DFT results

reaction Sc(MeCp)3* → Sc(MeCp)2* + (MeCp)* on Al/Sc-terminated Al3Sc(111) precovered with 6.9 H per nm², 2.03 nm² cell; optB88-vdW//rev-vdW-DF2 (remark: the same calculation in rev-vdW-DF2 missed its lab check on clean surfaces' barriers; the barrier may be too high, as the path starts above the reactants' lowest state; the surface itself rearranges; the search may have missed a lower arrangement of the layer; any barrier to entering the layer is left out; no saddle was found on the path); apparent activation energy along the proposed path, relative to the reactant in the gas phase -0.89 eV
the reaction Ni(dmap)2* → Ni(dmap)* + dmap* on Ni/Si-terminated NiSi(111) precovered with 10.4 O per nm², 1.54 nm² cell, dmap: 1-dimethylamino-2-propoxide; rev-vdW-DF2 (remark: this method missed its lab check on clean surfaces' barriers; the layer has a lower arrangement that the search missed; the barrier may be far too high, as the path may not begin at the reactant's lowest pose; the surface itself rearranges; counts from the reactant's rearranged layer; the top may be too high, as its layer is in a higher form than the reactant's; may include a further rebuilding of the surface; a lower path may have been missed; any barrier to entering the layer is left out); transition-state energy referenced to the vapor-phase reactant -1.55 eV
rutile TiO2, Pt_Ti center, net spin 2 μB at charge +2 and 1 μB at charge +1; r2SCAN (remark: the spin is unsure; depends on the cell's size; the host also self-traps holes; from an extrapolated curve; such barriers missed their lab check, and real ones can be far lower); classical hole trapping barrier from configuration-coordinate potential energy curves, defect charge +1 before capture 0.08 eV; Marcus barrier for hole capture in charge state +1 0.08 eV
Ga_Si near the interface of the SiO2-capped polar faces of GaN, 3.8 Å into the amorphous SiO2 from interface 2, the N face, (000-1), of GaN against SiO2, at a site bonded to 4 O; HSE06 (remark: one site in one model; shallow levels aren't counted); thermodynamically stable charge state for all Fermi levels in the GaN gap -1 e
a-In-Zn-O (cation ratio In:Zn = 1:5), In atom (bonded to 4 O; to 5 O without the defect; 2.52 Å from the defect) at an O vacancy holding two H (charge +2; as one H on metal and a hydroxyl; the missing O was bonded to 2 In and 2 Zn; nearest metals Zn at 1.9 Å, Zn at 1.9 Å, In at 2.6 Å, In at 2.9 Å and Zn at 3.3 Å); r2SCAN (remark: not checked against measurements; a learned potential made the glass; without the cell's charged background, about 0.2 eV higher per unit of positive charge; with the core hole its sign may differ); In 1s XPS binding energy shift (initial-state approximation) referenced to the mean of all In sites in the defect-free film 0.58 eV; defect-induced initial-state shift in the In 1s binding energy of the same atom 0.20 eV
AlSb (F-43m), Ga on Al's site at the Sb core of the 90° Shockley partial, Burgers vector 1/6⟨112⟩, line along ⟨110⟩, glide plane (111), core structure: glide set, with the double-period reconstruction, one defect per 17.5 Å of line; dielectric-dependent r²SCAN hybrid on r²SCAN geometries (remark: the same calculation in r2SCAN missed its lab check in Si); defect–dislocation binding energy for q = 0, positive for attraction 0.04 eV
HfC (Fm-3m), Ta migration by the vacancy mechanism, on Hf's site, paired with a vacancy of Hf, rich limits set by the pure elements or spontaneous vacancies, ignoring other compounds; optB86b-vdW on r²SCAN geometries (remark: the same calculation in r2SCAN missed its lab check; diffusion in real samples may be far faster); Q with thermal equilibrium vacancies (Hf-rich limit) 14.50 eV; Q with thermal equilibrium vacancies (C-rich limit) 13.08 eV
Ti2CN (I41/amd), V_Ti-mediated Re_Ti diffusion, an ordered alloy; PBEsol on r²SCAN geometries (remark: not checked against measurements); solute–vacancy binding energy (positive = attractive) 0.52 eV
InGaZnO4 (P2/m), Os_Ga center, Ga and Zn ordered in rows, charge 0, spin 3/2, about Cs symmetry, nucleus: Os with 5 O at 1.95 to 2.22 Å, part of the defect and with the most spin; DD-PBE0 on HSE06 geometries (remark: transition-metal guests' couplings missed their lab check; much of the isotropic part may be the PAW potential's error; the PAW potential made test molecules' isotropic parts too large; the orbital term is left out, and may be large; the isotropic part lacks core polarization); ¹⁸⁹Os HFC constant a_iso -37.6 MHz
reconstructed bare monoclinic HfO2(001) with O then replaced by S at 0.9 per nm², recoil ejection of HfS from the surface, kick along the outward normal to the group HfS as a whole with ligands that it shared with its neighbours, which has 5 Hf-O and 2 S-Hf bonds to the surface and whose Hf lies 0.88 Å below the highest atom, 1.06 nm² cell at 0 K; RPBE on r²SCAN geometries (remark: not checked against measurements); energy to remove a neutral HfS fragment to infinity without any relaxation 20.48 eV
beta-Si3N4 (P63/m), (P_Si + V_N) complex, on the N site with 3 Si neighbours at a mean 1.74 Å, net spin 0 μB at charge -2 and 1 μB at charge -3; HSE06 (remark: it has rearranged away from the named sites; such values missed their lab check); spectral width of the emission at T = 0 K (h⁺ capture, initial q = -3) 0.45 eV
gaseous CoEt(CO)4⁺, doublet, cation of: tetracarbonyl(ethyl)cobalt; ωB97X-D3(BJ); min. Co-C distance (centre to ligand) 1.901 Å; longest Co(center)–C(ligand) distance 2.026 Å; minimum bond angle θ(C–Co–C) 83 deg; largest angle subtended at Co by two C atoms 171 deg
a-Ga-Zn-O (cation ratio Ga:Zn = 2:1), Ga atom (neighbours O at 1.81, 1.83, 1.89 and 1.92 Å; nearest metal Ga at 2.72 Å; 3.09 Å from the defect) at interstitial H (charge +1; as a hydroxyl; nearest metals Zn at 2.3 Å, Ga at 2.4 Å, Zn at 2.8 Å, Ga at 3.0 Å and Ga at 3.1 Å); r2SCAN (remark: such values missed their lab check; a learned potential made the glass); NQCC C_Q for Ga-71 -24.2 MHz; EFG asymmetry parameter η 0.67
uncoated NiAl(110) substrate, ordered monolayer of the thiol C18H38S (R-SH → RS* + ½ H2, R = octadecyl), 4.33 molecules per nm², 1 per cell; optB88-vdW on rev-vdW-DF2 geometries (remark: not checked against measurements); SAM formation energy per molecule vs the unfunctionalized surface and gas-phase precursor (negative if exothermic) -3.14 eV
the aqueous cleavage of the Si-Si bond of SiF3-SiH2F (a cluster model of silicon) by F⁻, 3 further explicit waters, etchant at 1 mol/L, an alternative to the lowest path found, associative path; r²SCAN-D4/SMD//B3LYP-D4 (remark: this method missed its lab check; rough, as a constrained structure stands in for a saddle); Gibbs free energy barrier at 25 °C (largest rise from the reactants or any preceding minimum) 72.6 kJ/mol
amorphous mixed oxide of indium, gallium and zinc in the atomic proportions 1:2:1, O atom (bonded to 1 In, 1 Ga and 1 Zn; 3.10 Å from the defect) at an O vacancy holding one H (charge +1; as H on metal; the missing O was bonded to 2 In, 1 Ga and 1 Zn; nearest metals Zn at 2.0 Å, In at 2.2 Å, In at 2.3 Å, Ga at 2.5 Å and In at 3.3 Å); HSE06 on r²SCAN geometries (remark: such values missed their lab check; a learned potential made the glass); NQCC C_Q for ¹⁷O 2.76 MHz
InGaAs2, recoiling Ga atom, CuAu-ordered zinc blende structure, bonded to 4 As, 144-atom cell at 0 K, kicked along [0.79 -1 -0.08], 30° from pointing at a bonded neighbour, on a line that passes 0.6 Å from the Ga atom 4.1 Å ahead, one trajectory after a recoil of 13.1 eV; HSE06 on r²SCAN geometries (remark: not checked against measurements); trajectory's peak potential energy above that of the defect-free crystal 10.78 eV
interstitial O at the (112)[1-10] symmetric tilt grain boundary in C11b WSi2, one solute atom per 0.82 nm²; r2SCAN (remark: not checked against measurements); Δ(2γ_int) per solute atom in the Rice-Wang model, solute in the as-cleaved position (negative = embrittling) -1.86 eV; change in work of separation per unit area (solute left in its as-cleaved position) -0.36 J m-2; ΔE_seg,FS of an interstitial solute from bulk WSi2, no solute repositioning after cleavage (negative if bound) -3.90 eV
amorphous SiO2 with 1.4 free OH per nm², etch step (*O)2Si(OH)2 + H2O(g) → (*O)Si(OH)3 + *OH (H2O breaking the Si-O back bond; once the site has reacted with 1 H2O), at the Si that starts bonded to O at 1.61, O at 1.62, O at 1.63 and O at 1.63 Å, whose 1.63 Å bond breaks, 1.45 nm² cell; r²SCAN+rVV10 (remark: one patch of a glass that a learned potential made; one site of one small amorphous model; the surface is metastable, as it has a lower form); zero-point energy term ΔZPE in the reaction barrier from the adsorbed state -0.07 eV; ZPE correction to the transition-state energy relative to the separated reactants 0.05 eV; ΔZPE for reactant adsorption 0.11 eV; ZPE correction to ΔE_rxn (product relative to separated reactants) 0.09 eV
second intermediate in the aqueous cleavage of the Si-Si bond of SiHF-Si on an edge of a ten-atom cage cut from silicon and capped with H, as on a (100) face (a cluster model of silicon) by F⁻ with NH4⁺, 3 further explicit waters, etchant at 1 mol/L, its parts already together, associative path; at this point: with the bond broken and a new group on the center; B3LYP-D4/C-PCM; interatomic distance r(Si-Si) for the bond to the departing group 4.586 Å
wurtzite AlN (P63mc), (Si_Al + N_i) complex, charge 0, Cs symmetry, local vibrational mode: the highest of 2, an asymmetric N-N-Si stretch; PBEsol at r²SCAN's lattice; wave number within the harmonic approximation 1198 cm^-1
Rh(211) precovered with 7.9 NH/nm² and bearing adsorbed Rh(C2H4)2(acac), 1.78 nm² cell, acac: acetylacetonate; rev-vdW-DF2 (remark: this method missed its lab check on clean surfaces); ΔE_ads (negative for stable adsorption) -1.24 eV
c-In2O3, (C_O + Ga_In) complex, in its lowest form at each charge; r2SCAN (remark: not checked against measurements); lowest diagonal component of the elastic dipole tensor in its principal axes, for charge state +2 and a Fermi level at the valence band edge (positive if it swells the crystal) 9.6 eV; intermediate principal value of the elastic dipole tensor (positive = expansive) for charge state +2, Fermi level at the VBM 14.5 eV; largest principal value of the elastic dipole tensor in charge state +2 with the Fermi level at the VBM (positive for lattice expansion) 24.6 eV
amorphous In-Zn oxide (In:Zn = 1:2), In atom (bonded to 5 O at 2.09 to 2.19 Å), defect-free, quenched sample 4; r2SCAN (remark: such values missed their lab check, which had only other elements; a learned potential made the glass); C_Q(¹¹⁵In) 301 MHz; EFG asymmetry parameter η 0.43